DFT results

compound	symmetry	system	theory	remark	E$_{vac}$ − E$_{VBM}$ [eV]
BaCdPF	P4/nmm	(100) surface, 10.9 Å film	r2SCAN+D3(BJ)	-	3.7
powellite (calcium molybdate)	-	(001) surface plane, 5.8 Å thick film	MS2	-	7.6
Ga1 In3 S1 Se3	#8	2D sheet, thickness 1 layer	r2SCAN+D4	doubtful	6.2
hafnon (hafnium silicate)	-	(110) surface plane, 9.4 Å thick film	HSE06@PBE	-	9.2